DFT results

1. Ti2ZnGe3 (#38): r2SCAN meta-GGA electronic density of states at the Fermi level N(EF) 0.47 per eV per atom